Simulation summary

[r2SCAN meta-GGA] Zr6NiAl2 intermetallic (P-62m): 400–700 nm absorption cross section per volume of a sphere in water in the small-particle limit = 15 μm²/μm³, 700–1350 nm absorption cross section per volume of a sphere in water in the small-particle limit = 5.3 μm²/μm³
[r2SCAN meta-GGA] YScS (yttrium scandium sulfide) (Pmmn): hyperbolic window width = 0.00 eV, mean imaginary dielectric constant ε₂ due to interband transitions at wavelengths of 800 to 2500 nm = 28
[r2SCAN meta-GGA] NiPd3 intermetallic (I4/mmm): saturation magnetic polarisation Js = 0.40 T, spin polarization P at the Fermi energy = -75 %
[r²SCAN+U] CsBe2UCl8 (R-3): mean net atomic charge of Cs from Bader analysis = 0.90 e, mean net atomic charge of Be from Bader analysis = 1.73 e, mean net atomic charge of U from Bader analysis = 2.18 e, mean net atomic charge of Cl from Bader analysis = -0.82 e
[r2SCAN meta-GGA] CaGdO2 (calcium gadolinium oxide) (R-3m): ΔEf = -3.0 eV per atom
[r2SCAN meta-GGA] CrRu6Ir2 (C2/m): density of states at the Fermi energy including spin-orbit interaction = 0.86 per eV per atom, spin-orbit-corrected cohesive energy E_coh = 5.90 eV per atom
[r2SCAN meta-GGA] Y2CuAu intermetallic (P21/m): mean net atomic charge of Y from Bader analysis = 1.63 e, mean net atomic charge of Cu from Bader analysis = -1.26 e, mean net atomic charge of Au from Bader analysis = -2.00 e
[r2SCAN meta-GGA] BaNiSi (barium nickel silicide) (P213): number of electrons in occupied 5p states per Ba atom = 6.0, band center ε_5p − EF of occupied Ba states = -13.45 eV, number of electrons in occupied 3d states per Ni atom = 9.0, band center ε_3d − EF of occupied Ni states = -1.80 eV, number of electrons in occupied 3p states per Si atom = 3.5, band center ε_3p − EF of occupied Si states = -2.28 eV
[r²SCAN+rVV10] Sm3Au3Sb4 (samarium gold antimonide) (I-43d): energy offset between the first and second valence bands = 0.00 eV
[r2SCAN meta-GGA] Ta8Ru (I4/mmm): incompressibility = 216 GPa
[r2SCAN meta-GGA] BaMg4Ga intermetallic (Pmma): Ga NQCC (absolute value) = 15.3 MHz, highest-frequency Ga NQR line = 7.72 MHz
[r²SCAN+U+rVV10 shifted to the HSE06 gap] K3Na3MnBr8 (potassium sodium manganese bromide) (R-3m): n(0) = 1.67, ε∞ = 2.80, index of refraction at 589 nm = 1.70, Δn (long-wavelength limit) = 0.004, Δn(589 nm) = 0.004, Abbe value = 35
[r²SCAN+U] Fe4OF6 (C2/c): net spin moment = 0.0 Bohr magnetons per atom
[r²SCAN shifted to the HSE06 gap] NaMgNiIO6 (P312): n(0) = 1.77, ε∞ = 3.12, index of refraction at 589 nm = 1.79, Δn (long-wavelength limit) = 0.004, Δn(589 nm) = 0.002, Abbe value = 41
[r2SCAN meta-GGA] Sc3CoIn3Sn2 (P-62m), 119Sn Mössbauer spectrum: isomer shift at Sn nuclei (CaSnO3 or SnO2 standard) = 1.76 mm/s, tin quadrupole splitting Δ = 0.91 mm/s, EFG Vzz (Sn) = -11.0 ×10²¹ V/m², ηQ(Sn) = 0.00
[r2SCAN meta-GGA] TaVCr intermetallic (Imma): 450 nm reflectance = 64 %, 550 nm reflectance = 63 %, 633 nm reflectance = 63 %, 650 nm reflectance = 64 %
[r2SCAN meta-GGA] Pd2Au2Zn5 (P-1): incompressibility = 131 GPa
[r2SCAN meta-GGA] Cr3MnB4 (chromium manganese boride) (Pmm2): D(EF) = 0.48 per eV per atom
[r2SCAN meta-GGA] TaRu3 intermetallic (P-6m2): mean Ta Bader volume = 14.4 Å³, mean Ru Bader volume = 14.7 Å³
[r2SCAN meta-GGA] Mg2Zn intermetallic (P6222): resistivity–mean free path product along the worst axis = 16.3 ×10⁻¹⁶ Ω m²
[r2SCAN meta-GGA] AmVO4 (americium vanadium oxide) (Fddd): mean Am Bader volume = 16.8 Å³, mean V Bader volume = 7.5 Å³, mean O Bader volume = 15.3 Å³
[r²SCAN+U] Na2Mn2CrO6 (C2): energy above hull (E_hull) = 17 meV/atom, calculated density = 4.13 g/cm^3
[r2SCAN meta-GGA] ScZr4N5 (I4/m): interband contribution to ε2 at 3 eV = 0.72, interband contribution to ε2 at 5 eV = 5.4
[r2SCAN meta-GGA] SrRh2SnAs (strontium rhodium tin arsenide) (P4/nmm): ε′(633 nm) = -2.8, imaginary part of the dielectric constant at a wavelength of 633 nm = 12